{"compound": "La2Fe2Al2C", "space_group": "C2/m", "system": "-0.8% biaxial strain in the (001) plane", "method": "LDA", "average volume per atom [Å³/atom]": 17.5}
{"compound": "K2Tl3InI6", "space_group": "C2", "method": "r2SCAN+SOC", "remark": "doubtful", "conduction-band effective mass [m_0]": 0.56}
{"compound": "CoCu3", "space_group": "R-3m", "method": "PBEsol", "incompressibility [GPa]": 181}
{"compound": "Ag2AuTlTiTe4", "space_group": "P-42m", "method": "r2SCAN", "min. optical phonon freq. at Γ (imag. as negative) [cm-1]": 27.61}